Calculated properties

Crystal; System; Method; Remark; Initial-state contribution to the defect-induced Al 2p binding-energy shift of an atom 1.9 Å from the defect's center [eV]; Initial-state contribution to the defect-induced Zr 3d binding-energy shift of an atom 2.3 Å from the defect's center [eV]; Initial-state contribution to the defect-induced O 1s binding-energy shift of an atom 2.4 Å from the defect's center [eV]; Defect-induced O 1s core-level binding energy shift (initial-state approximation, single atom at 2.8 Å from the defect centre, lower-valued of 2 groups there) [eV]; Initial-state O 1s BE shift due to the defect for the atom with the higher of 2 distinct values 2.8 Å from its center [eV]; Initial-state contribution to the defect-induced Al 2p binding-energy shift of an atom 2.8 Å from the defect's center [eV]
amorphous ZrO2 on amorphous Al2O3; "O vacancy (charge 0; 0.9 Å into the amorphous Al2O3 from the interface; nearest its centre are Al at 1.9 Å, Zr at 2.3 Å and O at 2.4 Å) in a stack"; PBEsol on HSE06 geometries; "atoms' shifts narrowly missed their lab check; one small model of the interface; includes a wider rearrangement of the stack"; -0.39; -0.20; 0.45; -0.14; -0.08; 0.06